DFT results

RPBE predicts that the bcc Mo(110) / W-terminated W5Si3-type W5Si3(110) junction (stack order bottom → top, 18:4 coincidence-lattice match, strained by at most 2.3%, twist angle 7° between consecutive crystals' close-packed rows) (remark: the same calculation in r2SCAN missed its lab check; an idealized interface) has a Mo/W5Si3 work of adhesion, Mo lower and W5Si3 upper of 4.08 J m⁻².
rev-vdW-DF2 predicts that the hcp Ru(0001) / one sheet of graphene / fcc Rh(111) junction (bottom to top, 13:16:13 surface-cell match, max strain 0.8%, close-packed rows of each layer rotated 14° then 14° from the layer below, zigzag rows for the sheet) (remark: the same calculation in r2SCAN missed its lab check; an idealized interface; a layer is distorted or partly rebuilt) has a work of adhesion (between the lower Ru and the graphene) of 1.30 J/m² and a work of adhesion (between the graphene and the upper Rh) of 1.15 J/m².
r²SCAN predicts that the MnP-type NiSi(010)–rock-salt TaN(111)–MnP-type NiSi(010) trilayer with 7 atomic planes of N-terminated TaN (lowest layer named first, shared in-plane supercell holding 3:10:3 surface cells, peak strain 2.3%, angle between close-packed rows across the lower interface 7°, across the upper 7°) (remark: this method missed its lab check; an idealized interface; a layer is distorted or partly rebuilt) has a Wad between TaN and the overlying NiSi of 1.48 J m⁻².
GGA-PBEsol gives the fcc Ir/fcc Al (111) interface (layers bottom-up, max. strain 1.9%, close-packed directions parallel) (remark: the same calculation in r2SCAN missed its lab check; an idealized interface) a work of adhesion between lower Ir and upper Al of 5.20 J m⁻².
RPBE predicts that the contact between the (111) face of face-centered cubic copper and the (001) face of ZrSi2 in the C49 structure (stack order bottom → top, 19:4 coincidence-lattice match, strained by at most 2.4%, twist angle 1° between consecutive crystals' close-packed rows) (remark: the same calculation in r2SCAN missed its lab check; an idealized interface) has a Cu/ZrSi2 work of adhesion, Cu lower and ZrSi2 upper of 1.75 J m⁻².
r2SCAN+rVV10 gives the coincidence interface of tetragonal MoSi2(110) with Ru(0001) (commensurate 7:19 supercell, rotated 4.2°, with Ru strained 1.6%/1.3%) (remark: the same calculation in r2SCAN missed its lab check; an idealized interface) a work of adhesion of 4.90 J m⁻².
r2SCAN+rVV10 gives Mo(110) under a methylated silica monolayer that faces it with 4 hydroxyl groups per Si8O12 cell (representing a low-k dielectric) (remark: not checked against measurements; an idealized interface) a work of adhesion of 0.417 J m⁻².
RPBE predicts that the Ru(0001)/RuAl(110) junction between hcp Ru and CsCl-type RuAl (stack given from the bottom up, 10/5 in-plane cell matching, maximum strain 2.5%, parallel close-packed rows) (remark: the same calculation in r2SCAN missed its lab check; an idealized interface) has a Ru/RuAl work of adhesion, Ru lower and RuAl upper of 3.90 J m⁻².
RPBE gives the C11b MoSi2(110) / CsCl-type IrAl(110) junction (listed from the bottom up, matched at 8:11 surface cells, strained by up to 2%, each crystal's close-packed rows turned from the last one's by 13°) (remark: the same calculation in r2SCAN missed its lab check; an idealized interface) an interfacial work of adhesion between the MoSi2 underlayer and the IrAl overlayer of 2.44 J m⁻².
GGA-PBEsol predicts that the junction of two (111)-oriented face-centered cubic copper crystals separated by 7 atomic planes of (110)-oriented body-centered cubic tungsten (stack listed bottom to top, 9:7:9 surface unit cells, maximum strain 1.7%, twist between close-packed rows of successive crystals 7° then 7°, leads twinned) (remark: the same calculation in r2SCAN missed its lab check; an idealized interface) has a work of adhesion between the W and the upper Cu of 4.05 J m⁻².
r²SCAN gives the Al-terminated θ-CuAl2(110) / 1 atomic plane of rock-salt TiN(001) / Al-terminated θ-CuAl2(110) junction (lowest layer named first, shared in-plane supercell holding 5:12:5 surface cells, peak strain 2.8%, angle between close-packed rows across the lower interface 16°, across the upper 16°) (remark: this method missed its lab check; an idealized interface; it has moments that may be an artifact) a Wad between TiN and the overlying CuAl2 of 1.32 J m⁻².
r²SCAN predicts that the fcc Cu(111) / 1 atomic plane of hcp Ru(0001) / fcc Cu(111) junction (listed from the bottom up, matched at 13:12:13 surface cells, strained by up to 1.8%, each crystal's close-packed rows turned from the last one's by 16° then 16°, the two leads aligned) (remark: this method missed its lab check; an idealized interface; a layer is distorted or partly rebuilt; it has moments that may be an artifact; a lower structure may exist) has a work of adhesion between the Ru and the upper Cu of 3.62 J m⁻².
r2SCAN+rVV10 gives the coincidence interface of Si-terminated CoSi2(111) with Ru(0001) (commensurate 7:13 supercell, rotated 5.2°, with Ru strained 2%/2%) (remark: the same calculation in r2SCAN missed its lab check; an idealized interface) a work of adhesion of 4.47 J m⁻².
r²SCAN gives the hcp Ru(0001) / 7 atomic planes of N-terminated rock-salt TiN(111) / CsCl-type RuAl(110) junction (listed from the bottom up, matched at 12:10:6 surface cells, strained by up to 3.8%, each crystal's close-packed rows turned from the last one's by 27° then 21°) (remark: this method missed its lab check; an idealized interface; it has moments that may be an artifact) an interfacial work of adhesion between TiN and the underlying Ru of 2.73 J m⁻² and a Wad between TiN and the overlying RuAl of 2.75 J m⁻².
r²SCAN predicts that the contact between the (111) face of face-centered cubic rhodium and the (001) face of CoSi in the B20 structure (stack order bottom → top, 15:5 coincidence-lattice match, strained by at most 1.6%, twist angle 3° between consecutive crystals' close-packed rows) (remark: this method missed its lab check; an idealized interface) has a Rh/CoSi work of adhesion, Rh lower and CoSi upper of 3.57 J m⁻².
GGA-PBEsol gives the coincidence interface of Ru(0001) with TiN(001) (16:11 coincidence cell, rotation angle 4.3°, TiN strained by 3.1% and -0.2%) (remark: the same calculation in r2SCAN missed its lab check; an idealized interface) a work of adhesion of 2.29 J m⁻².
GGA-PBEsol gives the coincidence interface of tetragonal MoSi2(110) with TiN(001) (6:12 coincidence cell, rotation angle 1.7°, TiN strained by 2.7% and -3.8%) (remark: the same calculation in r2SCAN missed its lab check; an idealized interface; the partner is strained, as a thick film wouldn't be) a work of adhesion of 1.33 J m⁻².
GGA-PBEsol gives the contact between hcp Ru(0001) (bottom) and fcc Ir(111) (top) (the lowest in energy of 3 small samples, listed from the bottom up, strained by up to 0.3%, close-packed rows parallel, with about 50% of the atoms exchanged at random between the two interfacial planes) (remark: the same calculation in r2SCAN missed its lab check; the mixing is imposed, and needn't be stable) an adhesion work Wa of Ir on underlying Ru, inclusive of the demixing energy of 6.02 J m⁻².
GGA-PBEsol predicts that the bcc W(110) / 4 atomic planes of hcp Ti(0001) / fcc Cu(111) junction (listed from the bottom up, matched at 10:9:12 surface cells, strained by up to 2.2%, each crystal's close-packed rows turned from the last one's by 0° then 29°) (remark: the same calculation in r2SCAN missed its lab check; an idealized interface) has a work of adhesion (between the lower W and the Ti) of 5.31 J/m² and a work of adhesion between the Ti and the upper Cu of 3.59 J m⁻².
GGA-PBEsol predicts that the bcc Mo(001) / fcc Ir(001) junction (stack order bottom → top, 10:13 coincidence-lattice match, strained by at most 0.8%, twist angle 15° between consecutive crystals' close-packed rows) (remark: the same calculation in r2SCAN missed its lab check; an idealized interface) has a work of adhesion between lower Mo and upper Ir of 5.24 J m⁻².
RPBE gives the fcc Rh(111) / 7 atomic planes of Ta-terminated WC-type TaN(0001) / fcc Rh(111) junction (stack listed bottom to top, 16:13:16 surface unit cells, maximum strain 1%, twist between close-packed rows of successive crystals 14° then 14°, leads twinned) (remark: the same calculation in r2SCAN missed its lab check; an idealized interface) a work of adhesion between the TaN and the upper Rh of 4.97 J m⁻².
RPBE predicts that the hcp Ru(0001) / D022 Al3Ti(112) junction (stack order bottom → top, 13:3 coincidence-lattice match, strained by at most 2%, twist angle 21° between consecutive crystals' close-packed rows) (remark: the same calculation in r2SCAN missed its lab check; an idealized interface) has a Ru/Al3Ti work of adhesion, Ru lower and Al3Ti upper of 3.49 J m⁻².
GGA-PBEsol predicts that the Ru(0001)/HfSi(010) junction between hcp Ru and FeB-type HfSi (stack order bottom → top, 12:2 coincidence-lattice match, strained by at most 1.7%, twist angle 1° between consecutive crystals' close-packed rows) (remark: the same calculation in r2SCAN missed its lab check; an idealized interface) has a Ru/HfSi work of adhesion, Ru lower and HfSi upper of 4.06 J m⁻².
RPBE predicts that the fcc Ir(111) / D022 Al3Ti(112) junction (stack order bottom → top, 13:3 coincidence-lattice match, strained by at most 2.3%, twist angle 21° between consecutive crystals' close-packed rows) (remark: the same calculation in r2SCAN missed its lab check; an idealized interface) has an Ir/Al3Ti work of adhesion, Ir lower and Al3Ti upper of 3.70 J m⁻².